[DFT-r2SCAN] Ti6Fe7Zn5 [P-3m1]: compression modulus = 131 GPa
[DFT-r2SCAN] MgCo [P4/nmm]: compression modulus = 73 GPa
[r2SCAN+rVV10] BaTeSe2 [P-42_1m]: compression modulus = 36 GPa
[r2SCAN+U] II-Ni4Nb2O9: compression modulus = 180 GPa
[r2SCAN+rVV10] V2O5 [P21/m]: compression modulus = 66 GPa [lab value: V2O5 (Pmmn): bulk modulus 50 GPa]
[r2SCAN+rVV10] chalcopyrite cadmium germanium arsenide: compression modulus = 64 GPa [lab value: bulk modulus 69.7 GPa]
[DFT-r2SCAN] GeReO4 [C2/m]: compression modulus = 234 GPa
[r2SCAN+rVV10] Rb2CuPd2S4 [Cmcm]: compression modulus = 30 GPa